We ran r²SCAN+rVV10 on the reaction Te-O + NH3 → Te-NH2 + H-O of one molecule with one Te-O bond in TeO2 in non-crystalline form (at the top of the reaction barrier for one typical 2.03 Å bond, first shell of attacked Te: 4 O, of departing O: 2 Te, starting angle at O 123°) (remark: a learned potential made the glass; the attacked bond doesn't fully break) and found that its Bader charge of the attacked Te is 2.36 e, its Bader charge of the leaving O is -1.18 e, its Bader charge of the molecule's N is -1.31 e and its Bader charge of the transferred H is 0.59 e.